Simulation summary

Cd4 Pb1 Te5 (space group No. 166) was studied in GGA-PBEsol, where its formation enthalpy equals -0.29 eV per atom.